At the r²SCAN level, monoclinic Zr7In3 (#12) shows an ε_1 at 633 nm of -1.4 and an imaginary permittivity ε″ at 633 nm of 21. According to r²SCAN, Sc3CuSn3 (C2/m) (remark: metallic, and in good metals electrons carry most of the heat) has a bulk modulus divided by modulus of rigidity of 2.18, a longitudinal elastic wave velocity (v_l) of 4.62 km/s, a speed of sound (transverse waves) of 2.47 km/s, an average acoustic velocity of 2.75 km/s, a Θ_D of 294 K and a κ_min of 0.68 W m⁻¹ K⁻¹. According to HSE, orthorhombic CrB2O6 (#72) has a calculated smallest direct band-gap energy E_g,dir of 2.74 eV and a calculated band gap with SOC of 2.74 eV. According to r²SCAN, double perovskite Ca2ScSbO6 has an electron effective mass at 4° from c* of 0.66 m₀, an electron mass parallel to the b-axis of 0.79 m₀ and an electron effective mass along a direction 4° from [100] of 1.0 m₀. At the r²SCAN+rVV10 level, orthorhombic Y2GaBi (#63) shows a number of electrons in occupied 4d states per Y atom of 1.9, a number of electrons in occupied 4s states per Ga atom of 1.1, a Ga 4s-band center vs. E_F (occupied states) of -6.17 eV, a number of electrons in occupied 4p states per Ga atom of 2.5, a Ga 4p-band center vs. E_F (occupied states) of -1.85 eV and a number of electrons in occupied 6s states per Bi atom of 1.6. According to r²SCAN, Au2CuIn (I-4m2) has an ε_1 at 633 nm of -15 and an imaginary permittivity ε″ at 633 nm of 14. At the r²SCAN with spin–orbit coupling level, monoclinic CsAgBeCl4 (#11) shows a valence-band spin-splitting energy of 0.00 meV, a valence-band spin-splitting coefficient α of 0.00 eV Å, a conduction band spin-splitting energy of 0.00 meV and a coefficient α of the linear-in-k spin splitting in the conduction band of 0.00 eV Å. At the r²SCAN level, hexagonal DyCo3B2 (#191) shows an elastic tensor component C11 of 407 GPa, an elastic tensor component C12 of 100 GPa, an elastic tensor component C13 of 134 GPa, an elastic tensor component C33 of 343 GPa and an elastic tensor component C44 of 145 GPa. At the r²SCAN level, cubic Sc6Sn2B (#225) shows a plasma energy ħω_p of 2.64 eV, an rms band velocity at the Fermi level of 3.09 ×10⁵ m/s, a ρλ of 22.8 ×10⁻¹⁶ Ω m² and a transport spin polarisation of 39 %. According to r²SCAN, cubic Fe15Co (#221) has a V_zz(Co) of 0.00 ×10²¹ V/m². According to r²SCAN, orthorhombic Ba2Al2O5 (#74) has a V_zz(Ba) of 13.9 ×10²¹ V/m², an electric field gradient asymmetry η at the barium nucleus of 0.18, a Ba NQCC (absolute value) of 79.2 MHz and a highest-frequency Ba NQR line of 39.8 MHz. At the r²SCAN level, Tc2C (P63/mmc) shows an electronic density of states at the Fermi level N(E_F) of 0.33 per eV per atom. According to r²SCAN, Mg6IrGa2 (P-62m) (remark: metallic, and in good metals electrons carry most of the heat) has a bulk modulus divided by modulus of rigidity of 1.56, a longitudinal elastic wave velocity (v_l) of 4.91 km/s, a speed of sound (transverse waves) of 2.89 km/s, an average acoustic velocity of 3.20 km/s, a Θ_D of 359 K and a κ_min of 0.84 W m⁻¹ K⁻¹. According to r²SCAN with spin–orbit coupling, monoclinic C5H11NO5 (#9) has a valence-band spin-splitting energy of 0.00 meV and a conduction band spin-splitting energy of 1 meV. At the r²SCAN+rVV10 level, monoclinic Dy4N2Te3 (#14) (remark: 4f levels left out) shows an E_hull of 3 meV atom⁻¹, a ρ_calc of 7.65 g/cm³ and a spin-orbit-corrected formation energy per atom of -1.842 eV per atom. At the r²SCAN level, YRh3P (I4mm) shows a ρλ along the worst axis of 18.0 ×10⁻¹⁶ Ω m².